First-principles data

Bi3AgTe5 (P3m1) by HSE06 -> theoretical smallest direct gap 0.58 eV, theoretical energy gap including spin-orbit interaction 0.00 eV
chalcopyrite LiInTe2 (I-42d) by HSE06 -> theoretical smallest direct gap 2.26 eV [experimental value: band gap = 1.46 eV (chalcopyrite)]